[harmonic transition-state theory on RPBE//rev-vdW-DF2] ScI2* + H* ⟶ ScI* + HI* on the mixed Sc-Si termination of ScSi(010) with axes c < a < b (remark: close to its periodic image, so may depend on the cell's size; a lower minimum lies just before the saddle; no saddle, and the path may rise further): log10 of the site-normalized forward rate constant in s⁻¹ at unit coverages, 200 °C = -18.8, log10 of the site-normalized forward rate constant in s⁻¹ at unit coverages, 300 °C = -13.0, log10 of the site-normalized forward rate constant in s⁻¹ at unit coverages, 400 °C = -9.0